First-principles data

crystal & symmetry & case & method & result \\
\hline
Ga6As5Sb & Pmm2 & Si substituting for As (site 2 of 3), 1 in 20 & SG4 & calculated energy separation between the highest filled and lowest empty states 0.000 eV \\
intermetallic CaMgAu$_{2}$ & R$\bar{3}$m & - & PET-OMAD-S (machine-learned potential) & Hill-averaged shear modulus G$_{H}$ 23.08 GPa; Hill Young's modulus E$_{H}$ 59.06 GPa; C$_{11}$ 112.2 GPa; C$_{12}$ 52.54 GPa; C$_{13}$ 30.71 GPa; C$_{33}$ 35.51 GPa \\
indium aluminum sulfide (InAlS$_{2}$) & C2/m & (110) surface, d$_{slab}$ = 10.1 Å & HSE & EA 4.18 eV \\
rubidium niobium chloride (RbNbCl$_{6}$) & R$\bar{3}$ & - & PET-OMAD-S (machine-learned potential) & lowest q = 0 optical phonon frequency ν$_{opt}$ (minus sign if imaginary) 34.90 cm-1 \\